Task: estimate the DD-PBE0 on HSE06 geometries result for O_N–V_N in beta-silicon nitride (charge -1, spin 1/2, on the N site with 3 Si at a mean 1.73 Å and the N site with 3 Si at a mean 1.74 Å, about Cs symmetry, nucleus: Si with 3 N at 1.73 to 1.78 Å and 1 Si at 2.33 Å, 2.33 Å from the atom with the most spin, mean of 2 alike) (remark: the isotropic part lacks core polarization).
Answer: ²⁹Si Fermi contact term 34.4 MHz and axial spin-dipolar term b of the ²⁹Si A-tensor (A∥ = a_iso + 2b) -2.94 MHz

Task: estimate the r2SCAN on HSE06 geometries result for Pd_Si in silicon (charge +1, spin 1/2, about C3v symmetry, nucleus: Si with 4 Si at 2.34 to 2.37 Å, 6.1 Å from the atom with the most spin, mean of 3 alike) (remark: the isotropic part lacks core polarization).
Answer: ²⁹Si Fermi contact term -21.1 MHz and axial spin-dipolar term b of the ²⁹Si A-tensor (A∥ = a_iso + 2b) -4.38 MHz